First-principles data

DFT (r2SCAN) predicts that intermetallic Y₈Ir in P-62m has an Y 4d orbital occupancy per atom of 2.0, an occupied Y 4d band center relative to the Fermi level of -1.08 eV, an Ir 5d orbital occupancy per atom of 8.2 and an occupied Ir 5d band center relative to the Fermi level of -2.58 eV.
DFT (r2SCAN) gives intermetallic Sr₂Au₆GaSn in Pmmn a Sn 5s orbital occupancy per atom of 1.6, an occupied Sn 5s band center relative to the Fermi level of -7.67 eV, a Sn 5p orbital occupancy per atom of 3.3 and an occupied Sn 5p band center relative to the Fermi level of -3.01 eV.
DFT (r2SCAN) gives the silver fluoride AgF in P6₃/mmc an Ag 4d orbital occupancy per atom of 9.9, a centre of gravity of the occupied Ag 4d states with respect to the top of the valence band of -1.29 eV, a F 2p orbital occupancy per atom of 5.7 and a centre of gravity of the occupied F 2p states with respect to the top of the valence band of -4.13 eV.
DFT (r2SCAN) predicts that intermetallic Ti₄V₃Mo₄ in C2/m has a Ti 3d orbital occupancy per atom of 2.9, an occupied Ti 3d band center relative to the Fermi level of -1.56 eV, a V 3d orbital occupancy per atom of 3.9, an occupied V 3d band center relative to the Fermi level of -1.53 eV, a Mo 4d orbital occupancy per atom of 5.5 and an occupied Mo 4d band center relative to the Fermi level of -2.06 eV.
DFT (r2SCAN) gives Rb3TlBe2F8 in P-3m1 a Rb 4p orbital occupancy per atom of 5.9, a centre of gravity of the occupied Rb 4p states with respect to the top of the valence band of -8.09 eV, a Tl 6s orbital occupancy per atom of 1.8, a centre of gravity of the occupied Tl 6s states with respect to the top of the valence band of -1.72 eV, a Tl 6p orbital occupancy per atom of 0.4 and a centre of gravity of the occupied Tl 6p states with respect to the top of the valence band of -3.36 eV.
r²SCAN+rVV10 gives CdAt₃ in C2 a Cd 4d orbital occupancy per atom of 10, a centre of gravity of the occupied Cd 4d states with respect to the top of the valence band of -8.28 eV, an At 6p orbital occupancy per atom of 5.3 and a centre of gravity of the occupied At 6p states with respect to the top of the valence band of -1.74 eV.
r²SCAN+rVV10 predicts that La₈P₃NSe₄ in R-3m has a N 2p orbital occupancy per atom of 4.0, an occupied N 2p band center relative to the Fermi level of -2.61 eV, a Se 4p orbital occupancy per atom of 4.5 and an occupied Se 4p band center relative to the Fermi level of -3.96 eV.
r²SCAN+U predicts that the silver gold neptunium chloride Ag₂AuNpCl₈ in P-1 has an Ag 4d orbital occupancy per atom of 9.9, a centre of gravity of the occupied Ag 4d states with respect to the top of the valence band of -2.06 eV, an Au 5d orbital occupancy per atom of 9.3, a centre of gravity of the occupied Au 5d states with respect to the top of the valence band of -3.41 eV, a Np 6d orbital occupancy per atom of 2.1 and a Np 5f orbital occupancy per atom of 3.8.
r²SCAN+rVV10 gives Cs₂SiTeS₂ in C2/m a Cs 5p orbital occupancy per atom of 6.0, a centre of gravity of the occupied Cs 5p states with respect to the top of the valence band of -8.08 eV, a Si 3p orbital occupancy per atom of 2.3, a Te 5s orbital occupancy per atom of 1.8, a centre of gravity of the occupied Te 5s states with respect to the top of the valence band of -9.78 eV and a Te 5p orbital occupancy per atom of 4.9.
r²SCAN+rVV10 gives MgSrBaSbAs in Cmc2₁ an As 4s orbital occupancy per atom of 1.8, a centre of gravity of the occupied As 4s states with respect to the top of the valence band of -9.26 eV, an As 4p orbital occupancy per atom of 5.0 and a centre of gravity of the occupied As 4p states with respect to the top of the valence band of -1.22 eV.
DFT (r2SCAN) gives intermetallic V₆MnRh in Amm2 a V 3d orbital occupancy per atom of 4.0, an occupied V 3d band center relative to the Fermi level of -1.67 eV, a Mn 3d orbital occupancy per atom of 5.9, an occupied Mn 3d band center relative to the Fermi level of -1.95 eV, a Rh 4d orbital occupancy per atom of 8.2 and an occupied Rh 4d band center relative to the Fermi level of -3.99 eV.
DFT (r2SCAN) gives YSiS3 in P21/c an Y 4d orbital occupancy per atom of 1.6, a Si 3p orbital occupancy per atom of 2.4, a S 3p orbital occupancy per atom of 4.7 and a centre of gravity of the occupied S 3p states with respect to the top of the valence band of -2.67 eV.
DFT (r2SCAN) predicts that intermetallic HfPdPtAu in I-4m2 has an Au 5d orbital occupancy per atom of 9.6 and an occupied Au 5d band center relative to the Fermi level of -5.31 eV.
DFT (r2SCAN) predicts that intermetallic LaAg₂Zn₃ in P6/mmm has a La 5d orbital occupancy per atom of 2.8, an occupied La 5d band center relative to the Fermi level of -1.97 eV, a La 4f orbital occupancy per atom of 0.1, an occupied La 4f band center relative to the Fermi level of -2.10 eV, an Ag 4d orbital occupancy per atom of 9.8 and an occupied Ag 4d band center relative to the Fermi level of -5.34 eV.
DFT (r2SCAN) gives intermetallic MgNbRh₂ in Fm-3m a Nb 4d orbital occupancy per atom of 4.2, an occupied Nb 4d band center relative to the Fermi level of -3.45 eV, a Rh 4d orbital occupancy per atom of 8.4 and an occupied Rh 4d band center relative to the Fermi level of -3.38 eV.
r²SCAN+rVV10 gives the calcium mercury iodide Ca₃HgI₈ in R-3m a Hg 5d orbital occupancy per atom of 10, a centre of gravity of the occupied Hg 5d states with respect to the top of the valence band of -5.88 eV, an I 5p orbital occupancy per atom of 5.6 and a centre of gravity of the occupied I 5p states with respect to the top of the valence band of -1.38 eV.
DFT (r2SCAN) gives the scandium zirconium ruthenium germanide Sc₂ZrRu₃Ge₃ in Amm2 a Sc 3d orbital occupancy per atom of 1.9, an occupied Sc 3d band center relative to the Fermi level of -2.25 eV, a Zr 4d orbital occupancy per atom of 3.0, an occupied Zr 4d band center relative to the Fermi level of -2.63 eV, a Ru 4d orbital occupancy per atom of 7.4 and an occupied Ru 4d band center relative to the Fermi level of -2.46 eV.
DFT (r2SCAN) predicts that intermetallic ScCo₄Cu in F-43m has a Sc 3d orbital occupancy per atom of 2.1, an occupied Sc 3d band center relative to the Fermi level of -2.39 eV, a Co 3d orbital occupancy per atom of 7.8, an occupied Co 3d band center relative to the Fermi level of -2.84 eV, a Cu 3d orbital occupancy per atom of 9.7 and an occupied Cu 3d band center relative to the Fermi level of -2.82 eV.
DFT (r2SCAN) predicts that Ni₄Y₂Ge₃Si in P-4m2 has a Ge 4p orbital occupancy per atom of 3.1, an occupied Ge 4p band center relative to the Fermi level of -3.55 eV, a Si 3p orbital occupancy per atom of 2.9 and an occupied Si 3p band center relative to the Fermi level of -3.90 eV.
DFT (r2SCAN) predicts that intermetallic VNiRuGa in I-4m2 has a V 3d orbital occupancy per atom of 3.8, an occupied V 3d band center relative to the Fermi level of -2.44 eV, a Ni 3d orbital occupancy per atom of 8.8, an occupied Ni 3d band center relative to the Fermi level of -2.35 eV, a Ru 4d orbital occupancy per atom of 7.4 and an occupied Ru 4d band center relative to the Fermi level of -2.93 eV.
r²SCAN+rVV10 gives Rb3Sc3NpS8 in R-3m a S 3p orbital occupancy per atom of 4.8 and a centre of gravity of the occupied S 3p states with respect to the top of the valence band of -2.31 eV.
DFT (r2SCAN) gives Rh2WGa in P4/mmm a Ga 4p orbital occupancy per atom of 2.2 and an occupied Ga 4p band center relative to the Fermi level of -4.75 eV.
DFT (r2SCAN) gives the barium gallium silicide Ba₂Ga₃Si₂ in C2/m a Ba 5p orbital occupancy per atom of 5.9, an occupied Ba 5p band center relative to the Fermi level of -13.72 eV, a Ga 4s orbital occupancy per atom of 1.3, an occupied Ga 4s band center relative to the Fermi level of -6.02 eV, a Ga 4p orbital occupancy per atom of 2.3 and an occupied Ga 4p band center relative to the Fermi level of -3.11 eV.
DFT (r2SCAN) gives the zirconium gallium aluminum carbide Zr₄GaAlC₂ in P-6m2 a Zr 4d orbital occupancy per atom of 2.9, an occupied Zr 4d band center relative to the Fermi level of -2.30 eV, a Ga 4s orbital occupancy per atom of 1.3, an occupied Ga 4s band center relative to the Fermi level of -5.63 eV, a Ga 4p orbital occupancy per atom of 2.2 and an occupied Ga 4p band center relative to the Fermi level of -1.76 eV.
DFT (r2SCAN) gives Rb2Au3Sn2 in P21/c a Rb 4p orbital occupancy per atom of 6.0, an occupied Rb 4p band center relative to the Fermi level of -12.38 eV, an Au 5d orbital occupancy per atom of 9.7, an occupied Au 5d band center relative to the Fermi level of -4.28 eV, a Sn 5s orbital occupancy per atom of 1.6 and an occupied Sn 5s band center relative to the Fermi level of -7.46 eV.
DFT (r2SCAN) predicts that the chromium nickel antimonide CrNi₅Sb in P4/mmm has a Cr 3d orbital occupancy per atom of 5.1, an occupied Cr 3d band center relative to the Fermi level of -2.44 eV, a Ni 3d orbital occupancy per atom of 8.9, an occupied Ni 3d band center relative to the Fermi level of -2.13 eV, a Sb 5s orbital occupancy per atom of 1.7 and an occupied Sb 5s band center relative to the Fermi level of -10.36 eV.
DFT (r2SCAN) predicts that LaAgZn2 in Pnma has a La 5d orbital occupancy per atom of 2.8, an occupied La 5d band center relative to the Fermi level of -1.96 eV, a La 4f orbital occupancy per atom of 0.2, an occupied La 4f band center relative to the Fermi level of -1.36 eV, an Ag 4d orbital occupancy per atom of 9.8 and an occupied Ag 4d band center relative to the Fermi level of -4.95 eV.
DFT (r2SCAN) predicts that intermetallic Mg₂Zr₂Rh₃ in R-3m has a Zr 4d orbital occupancy per atom of 3.0, an occupied Zr 4d band center relative to the Fermi level of -2.66 eV, a Rh 4d orbital occupancy per atom of 8.5 and an occupied Rh 4d band center relative to the Fermi level of -2.72 eV.
DFT (r2SCAN) gives the vanadium rhodium germanide V₂Rh₃Ge in Cmmm a V 3d orbital occupancy per atom of 3.8, an occupied V 3d band center relative to the Fermi level of -2.08 eV, a Rh 4d orbital occupancy per atom of 8.3, an occupied Rh 4d band center relative to the Fermi level of -3.29 eV, a Ge 4s orbital occupancy per atom of 1.4 and an occupied Ge 4s band center relative to the Fermi level of -9.88 eV.
DFT (r2SCAN) predicts that the sodium copper manganese sulfide Na₂Cu₂MnS₄ in C2/m has a Cu 3d orbital occupancy per atom of 9.6, an occupied Cu 3d band center relative to the Fermi level of -2.42 eV, a Mn 3d orbital occupancy per atom of 5.3, an occupied Mn 3d band center relative to the Fermi level of -3.36 eV, a S 3p orbital occupancy per atom of 5.0 and an occupied S 3p band center relative to the Fermi level of -3.27 eV.
r²SCAN+rVV10 gives GeNb2Se6 in C2/m a Ge 4s orbital occupancy per atom of 1.8, an occupied Ge 4s band center relative to the Fermi level of -7.16 eV, a Ge 4p orbital occupancy per atom of 2.2, a Nb 4d orbital occupancy per atom of 4.0, a Se 4p orbital occupancy per atom of 4.3 and an occupied Se 4p band center relative to the Fermi level of -3.09 eV.
DFT (r2SCAN) predicts that intermetallic VCoGa₅ in P4/mmm has a Ga 4p orbital occupancy per atom of 2.2 and an occupied Ga 4p band center relative to the Fermi level of -4.47 eV.